First-principles data

| compound | symmetry | system | method | remark | result |
|---|---|---|---|---|---|
| buckled-dimer Si$_{0.5}$Ge$_{0.5}$(100)p(2×2) surface without adsorbates | - | surface Ge atom (bonded to 2 Si and Ge, and to Ru of the adsorbate; 0.7 Å below the adsorbate-free surface's top heavy atom) beside intact adsorbed Ru(EtCp)2, surface concentration Γ = 0.82 nm⁻² | r2SCAN ΔSCF on r2SCAN+rVV10 geometries | its lab check passed, but had no case like this; one random arrangement of the alloy; partly dissociated, with a bond stretched by over 18%; a 3p hole stands in for the 3d one | core-level Ge 3d5/2 binding energy (from the vacuum level of the adsorbate-free surface, calibrated to one measured line) 33.86 eV; core-level Ge 3d5/2 binding-energy shift (relative to the substrate's own line) -0.06 eV; initial-state part of the Ge 3d5/2 shift (relative to the substrate's own line) 0.09 eV; final-state (screening) part of the Ge 3d5/2 shift (relative to the substrate's own line) -0.15 eV |
| the aqueous oxidation of the Si-C bond of Si(OSiH3)2(OH)-CH3 (a cluster model of a low-k organosilicate) by H2O2 with F⁻ | - | 3 further explicit waters, etchant at 1 mol/L, its parts already together, multistep oxidation | LC-ωPBE-D3(BJ)/SMD//B3LYP-D4 | this method missed its lab check; in ωB97M-V/SMD it lies below a neighboring minimum, so is no barrier from that side | Gibbs energy of the first transition state relative to the separated reactants (Si-O forms and H transfer, 25 °C) 74.8 kJ/mol |
| niobium trialuminide | I4/mmm, #139 | solute Na atoms, element-rich limits at μ$_i$ = μ$_i$(pure element) or where a vacancy formation energy reaches zero, other compounds neglected | r²SCAN | this method missed its lab check; this route is in doubt | equilibrium activation energy of diffusion by Al vacancies, from its most stable site (Nb-rich) 3.30 eV; equilibrium activation energy of diffusion by Al vacancies, from its most stable site (Al-rich) 5.16 eV |
| β-phase Si$_3$N$_4$(0001) at coverages of 6.0 NH$_2$ nm⁻² and 6.0 NH nm⁻² | - | reaction N-H* + Al(NMe2)3 → N-Al(NMe2)2* + HNMe2 (first ligand exchange), cell area 1.50 nm² | HSE06-D3(BJ)//r2SCAN+rVV10 with a ωB97M-V cluster correction | r2SCAN+rVV10 missed its lab check on barriers | activation barrier (from the adsorbed state) 0.73 eV; transition-state energy (relative to the separated reactants) -0.71 eV; reverse barrier (from the adsorbed products) 1.26 eV |